First-principles data

r2SCAN+rVV10 gives the Pd_Ti defect in hexagonal close-packed Ti (substituted fraction x = 1/36) a substitutional energy of -0.75 eV.
OFR2 gives the Se_P defect (site 2 of 2) in P₃S₄Sc₈ in C2/m (substituted fraction x = 1/6) (remark: doubtful: it includes the strain energy of another functional's geometry) a substitutional energy of -0.09 eV.